Simulation summary

[HSE06] B19 MoIr (space group Pmma), geometry optimized at the r²SCAN level, axis convention b < a < c: mean Fermi velocity = 7.84 ×10⁵ m/s
[ωB97M-V//r2SCAN+rVV10] SiHCl₃ adsorbed on the α-quartz SiO₂ (0001) surface (9.7 geminal silanols nm⁻²), molecular adsorbate, areal density 0.70 nm⁻² (remark: the same calculation in r2SCAN+rVV10 missed its lab check): adsorption energy (negative if bound) = -0.39 eV
[r2SCAN-D4//ωB97X-D3(BJ)] gaseous [AlH3]2, name: aluminium trihydride dimer: adiabatic ionization energy = 9.35 eV
[ωB97M-V/SMD//B3LYP-D4] the first intermediate in the aqueous cleavage of the Si-Si bond of Si(SiH3)2(OH)-SiH3 (a cluster model of silicon) by HF2⁻, 3 further explicit waters, etchant at 1 mol/L, associative path; at this point: adduct: Si-Si Wiberg bond order (bond to the leaving group) = 0.97, intrinsic atomic orbital charge on the central Si = 0.51 e, intrinsic atomic orbital charge on the leaving Si = 0.40 e, Si-F Wiberg bond order (new bond) = 0.20
[rev-vdW-DF2] subsurface H_i in Ru(101̄0), 1.4 H nm⁻², minimum-energy subsurface site no deeper than 2.15 Å: largest displacement of a host atom = 0.08 Å, strain energy of the host lattice = 0.15 eV
[harmonic transition-state theory on optB88-vdW//rev-vdW-DF2] the reaction CHC* → CH* + C* on Ni/Si-terminated NiSi(010) (axes b < a < c) (remark: the same calculation in rev-vdW-DF2 missed its lab check on barriers; the saddle has no imaginary mode on a rigid slab; the barrier may be too low, as DFT didn't follow the whole path): log10 of the forward rate constant in s⁻¹ (200 °C) = 4.2, log10 of the forward rate constant in s⁻¹ (300 °C) = 5.7, log10 of the forward rate constant in s⁻¹ (400 °C) = 6.8, log10 of the backward rate constant in s⁻¹ (300 °C, per site at unit coverages) = 3.8
[r2SCAN+rVV10] atomic F adsorbed on hydroxylated hexagonal La2O3(0001), with 10.0 OH per nm², coverage of 0.83 nm⁻² (remark: one of several forms of this termination; the surface is metastable, as it has a lower form): shortest bond from adsorbate F to surface La = 2.38 Å, shortest hydrogen bond (O-H···F, from the surface's H to the acceptor) = 1.90 Å
[rev-vdW-DF2//r2SCAN+rVV10] clean (100)-oriented TiN surface, reaction Ta(NMe2)5 → Ta(NMe2)4* + NMe2* (Ta(NMe2)5 = pentakis(dimethylamido)tantalum), A = 1.16 nm² per cell (remark: r2SCAN+rVV10 missed its lab check on barriers; crowded by its periodic images): activation barrier (from the adsorbed state) = 1.17 eV, transition-state energy (relative to the separated reactants) = -0.29 eV